First-principles data

[DFT-r2SCAN] (50-53) TB in WC-type TaN (remark: not checked against measurements; a lower structure may exist): separation energy per unit area with respect to the crystal's relaxed free surfaces = 3.59 J/m2